Simulation summary

[vdW-DF-cx] cubic Sn₃Mg [Pm3̄m, cubic]: average volume per atom = 26 A^3/atom
[DFT (LDA)] tetragonal ordered Cd₀.₅Zn₀.₅PbBi₂ [I4̄, tetragonal]: average volume per atom = 35 A^3/atom
[PET-OMat-S+D3(BJ) (machine-learned potential)] rhombohedral ZrSe₂ [R3̄m, rhombohedral]: average volume per atom = 25 A^3/atom
[DFT-PBEsol] orthorhombic ZnCd₂Te₃ [Cmc2₁, orthorhombic]: average volume per atom = 32 A^3/atom
[PET-OMAD-S+D3(BJ) (machine-learned potential)] monoclinic ordered In₀.₂Al₀.₈As₀.₄Sb₀.₆ [Cm, monoclinic]: average volume per atom = 26 A^3/atom
[r²SCAN+rVV10] orthorhombic MnTi₃ [Immm, orthorhombic], at 6 GPa: average volume per atom = 14 A^3/atom
[PET-OMAD-S (machine-learned potential)] monoclinic AuV [P2₁/m, monoclinic]: average volume per atom = 15 A^3/atom
[DFT-PBEsol] orthorhombic ZnSr₂O₃ [Pnma, orthorhombic], +2% biaxial strain in the (100) plane: average volume per atom = 15 A^3/atom